* TaNb₂B₃O₁₂ in I4₁/amd, temperature: 300, mass of: Ta, mass: 92.9: Boltzmann equation in r2SCAN, with Ta's mass set to 92.9 Γ_4ph/Γ_total of heat-carrying phonons at room temperature (r2SCAN, BTE, mass of one element changed) 2.4 %, phonon mean free path at 50% cumulative lattice thermal conductivity at room temperature (BTE, r2SCAN, one element's mass changed) 136.6 nm, κ_L along a at room temperature (BTE, r2SCAN, one element's mass modified) 35.25 W/(m K), r2SCAN lattice thermal conductivity κ_lat in the b direction at room temperature from the Boltzmann transport equation with one element's mass altered 35.25 W/(m K), κ_ph ∥ c (300 K, phonon BTE, DFT-r2SCAN, modified mass for one element) 45.70 W/(m K)